Computed values

platinum (Pt) in Fm-3m was studied in PBE+rVV10L, where its mean density of states in a window of roughly ±0.2 eV centred on EF equals 1.845 states/eV per atom and its mean Fermi velocity ⟨vF⟩ equals 4.184 10⁵ m/s. Within PBEsol, the (001) surface plane of Pt2Ni3 in C2/m (8.3 Å slab) is found to have a mean density of states in a window of roughly ±0.2 eV centred on EF of 1.656 states/eV per atom, a spin polarization near the Fermi level of -56.38 % and a largest local magnetic moment (spin contribution) of 0.773 Bohr magnetons. Within PBE, the (100) surface plane of HFeSe2 in Pnma (6.0 Å slab) (remark: doubtful) is found to have a mean density of states in a window of roughly ±0.2 eV centred on EF of 0.848 states/eV per atom. Within LDA, a two-dimensional crystal of GeSSe in P2/m (2 ML) is found to have a mean density of states in a window of roughly ±0.2 eV centred on EF of 0.147 states/eV per atom. The (001) surface plane of face-centered cubic palladium (3.9 Å slab) was studied in PW91, where its mean density of states in a window of roughly ±0.2 eV centred on EF equals 2.060 states/eV per atom. L12 ZrIr3 in Pm-3m was studied in r2SCAN, where its mean density of states in a window of roughly ±0.2 eV centred on EF equals 0.648 states/eV per atom and its mean Fermi velocity ⟨vF⟩ equals 5.232 10⁵ m/s. Within PBEsol, NaHg2 in P6/mmm (remark: doubtful) is found to have a mean density of states in a window of roughly ±0.2 eV centred on EF of 0.380 states/eV per atom and a mean Fermi velocity ⟨vF⟩ of 8.469 10⁵ m/s. The (100) surface plane of Ag2NiSn in P4/nmm (8.4 Å slab) was studied in r2SCAN, where its mean density of states in a window of roughly ±0.2 eV centred on EF equals 0.422 states/eV per atom.